| crystal | system | method | remark | quadrupole coupling C_Q of ¹⁷O [MHz] |
|---|---|---|---|---|
| low-density non-crystalline InGaZnO4 (mass density 5.24 g/cm³) | O atom (bonded to 1 In and 3 Zn at 1.97 to 2.18 Å), defect-free, quenched sample 8 | HSE06 on r2SCAN geometries | such values missed their lab check; a learned potential made the glass | 1.41 |